| Formula | Space group | Functional | Shear modulus [GPa] | Young's modulus [GPa] |
|---|---|---|---|---|
| Gd3Y5O12 | P1 | r2SCAN | 63 | 165 |
| NiPdO3 | R-3 | r²SCAN+U | 85 | 222 |